DFT results

MS0 run on trigonal NaAcFeH₆ in P3m1, trigonal, neutral sodium-site vacancy (VNa), supercell size: 54 atoms finished: net spin moment of the cell = 1 μB, largest spin moment on one atom = 0.252 μB
r2SCAN meta-GGA run on Ca2LaRuO6 in R-3, Ir substituting for Ru, 1 in 4 finished: net spin moment of the cell = 11 μB, largest spin moment on one atom = 2.101 μB
r2SCAN meta-GGA run on B1 indium(III) nitride, vanadium on the indium site, substitution level 1/16 finished: net spin moment of the cell = 1.984 μB, largest spin moment on one atom = 1.831 μB
DFT (PBEsol) run on tetragonal Fr₂NiO₂ in I4/mmm, tetragonal, fluorine on the oxygen site (FO), substitution level 1/10 finished: net spin moment of the cell = 9 μB, largest spin moment on one atom = 1.180 μB
r2SCAN meta-GGA run on zincblende gallium antimonide in F4̄3m, cubic, manganese on the gallium site (MnGa), substitution level 1/16 (remark: doubtful) finished: net spin moment of the cell = 4 μB
r2SCAN meta-GGA run on rhombohedral NiIn₂SnO₆ in R3, rhombohedral, neutral interstitial indium (Inᵢ), supercell size: 40 atoms (remark: doubtful: the moment doesn't fit the electron count, so bands are partly filled on this k-mesh) finished: net spin moment of the cell = 6.555 μB, largest spin moment on one atom = 1.631 μB
DFT-LDA run on wolframite-type scandium tantalate, hafnium on the tantalum site (HfTa), 25% Hf doping finished: net spin moment of the cell = 0.971 μB, largest spin moment on one atom = 0.105 μB
rev-vdW-DF2 run on monoclinic CdHg₂S₂Se in C2, monoclinic, antimony on the selenium site (SbSe), substitution level 1/4 (remark: doubtful) finished: net spin moment of the cell = 0.011 μB, largest spin moment on one atom = 0.003 μB
DFT (PBEsol) run on trigonal Ba₃Rh₂BiO₉ in P3̄m1, trigonal, neutral interstitial carbon (Cᵢ), supercell size: 30 atoms finished: net spin moment of the cell = 2 μB, largest spin moment on one atom = 0.563 μB
r2SCAN meta-GGA run on hexagonal lanthanum(III) bromide in P6₃/m, hexagonal, oxygen on the bromine site (OBr), 8.33% O doping finished: net spin moment of the cell = 1 μB, largest spin moment on one atom = 0.506 μB
r2SCAN meta-GGA run on Cd2Zn4S3Te3 in P3m1, In substituting for Cd (next to 3 S and 1 Te), 1 in 8 (remark: doubtful: the moment doesn't fit the electron count, so bands are partly filled on this k-mesh) finished: net spin moment of the cell = 0.778 μB, largest spin moment on one atom = 0.142 μB
BLYP run on chalcopyrite silver aluminium selenide in I4̄2d, tetragonal, antimony on the selenium site (SbSe), substitution level 1/16 finished: net spin moment of the cell = 0.999 μB, largest spin moment on one atom = 0.220 μB
DFT (PBEsol) run on trigonal K₃BiAs₆Se₁₂ in P3̄, trigonal, neutral arsenic-site vacancy (VAs), supercell size: 44 atoms finished: net spin moment of the cell = 1 μB, largest spin moment on one atom = 0.213 μB
r2SCAN+D3(BJ) run on TiS₂I₂, chlorine on the sulfur site (ClS) (site 1 of 2) in a sheet, substitution level 1/12 finished: net spin moment of the cell = 1 μB, largest spin moment on one atom = 0.347 μB
vdW-DF-C09 run on monoclinic Ca₂CrTaO₆ in C2/m, monoclinic, titanium on the chromium site (TiCr), substitution level 1/4 (remark: not the ground state; doubtful: the run may have ended in a false, metastable or unconverged electronic or spin state) finished: net spin moment of the cell = 8 μB
r2SCAN meta-GGA run on trigonal Cs₃H₂F in P3̄m1, trigonal, neutral interstitial lithium (Liᵢ), supercell size: 24 atoms (remark: doubtful: the moment doesn't fit the electron count, so bands are partly filled on this k-mesh) finished: net spin moment of the cell = 0.768 μB, largest spin moment on one atom = 0.030 μB